[r2SCAN on r2SCAN+rVV10 geometries] bare C54-phase TiSi2(001), surface Ti atom (bonded to H and 8 Si; level with the adsorbate-free surface's top heavy atom) beside intact adsorbed AlEt3, θ = 0.64 nm⁻² (remark: the thin slab distorts; the surface is metastable, as it has a lower form): Bader atomic charge q(Ti) in the electronic ground state = 1.25 e, Bader atomic charge q(Ti) in the core-hole final state, hole charge counted = 0.85 e